Formula  Symmetry  System  Theory  Remark  Result
AgNiRhCl6  P-31m  -  r2SCAN+rVV10  -  electron effective mass m* 3.80 m₀
C₆H₅BrN₂  P1̄  at 4 GPa  r2SCAN+D3(BJ)  doubtful: the cell isn't fully relaxed  hole eff. mass (directional harmonic avg.) 5.489 m₀